{"compound": "tetragonal CaIrN", "space_group": "P4_2/mmc, #131", "method": "r²SCAN", "mean density of states in a window of roughly ±0.2 eV centred on EF [states/eV per atom]": 0.389}
{"compound": "tetragonal Ba4SbAs", "space_group": "P4/mmm, #123", "system": "in the unit cell of Sr4SbAs", "method": "DFT-LDA", "mean density of states in a window of roughly ±0.2 eV centred on EF [states/eV per atom]": 0.740}
{"compound": "Ta2CoAl3", "space_group": "R-3m", "system": "-0.5% uniaxial strain along [11-20]", "method": "r²SCAN+rVV10", "mean density of states in a window of roughly ±0.2 eV centred on EF [states/eV per atom]": 0.737, "energy relative to the unstrained structure [meV per atom]": 0.334, "uniaxial tensile stress (negative in compression) [GPa]": -1.511}
{"compound": "Ti3Co", "space_group": "Immm", "system": "+3% shear strain between [100] and [001]", "method": "r²SCAN+rVV10", "mean density of states in a window of roughly ±0.2 eV centred on EF [states/eV per atom]": 1.078, "Fermi velocity averaged over the Fermi surface [10⁵ m/s]": 2.573, "energy relative to the unstrained structure [meV per atom]": 2.831, "stress in shear [GPa]": 2.051}